Calculated properties

crystal	system	theory	remark	quadrupole interaction constant C_Q of the ⁷¹Ga nucleus [MHz]
underdense amorphous InGaZnO4 of density 5.24 g/cm³	Ga atom (bonded to 4 O at 1.83 to 1.92 Å), defect-free, melt-quenched sample 7	r²SCAN with semicore states	such values missed their lab check; a learned potential made the glass	22.0